First-principles data

[r²SCAN+rVV10] HgAg2SCl2 (#36): effective electron mass in the b direction = 0.32 m0, conduction-band effective mass along c = 0.34 m0, electron effective mass m_e* along the a direction = 0.43 m0
[r2SCAN meta-GGA] Cu4NiY5 (#123): ε_2^inter(0.5 eV) = 57, ε_2^inter(0.75 eV) = 44, ε_2^inter(1 eV) = 25, ε_2^inter(1.25 eV) = 14, ε_2^inter(1.5 eV) = 7.4, ε_2^inter(2 eV) = 6.5